Computed values

DFT (LDA) predicts that SrPb2(PF6)F5 in P1 has a calculated electronic band gap of 4.58 eV.
DFT-r2SCAN predicts that MgGaO5P in C2/m has a ρ of 3.60 g cm⁻³, a ΔE vs. competing phases of 36 meV atom⁻¹ and a cohesive energy (E_coh) of 5.29 eV atom⁻¹.